DFT results

harmonic transition-state theory on rev-vdW-DF2 gives the reaction AlH2(N(CH3)2)* → AlH2* + N(CH3)2* on Al/Cu-terminated θ-CuAl2(101) (remark: this method missed its lab check on barriers) a log10(kf/s⁻¹) at 200 °C of 6.1, a log10(kf/s⁻¹) at 300 °C of 7.5, a log10(kf/s⁻¹) at 400 °C of 8.4, a log10 kb (s⁻¹ per site, unit coverages) at 300 °C of 9.8 and a log10 of the reaction probability per gas-surface collision at 300 °C of 0.0.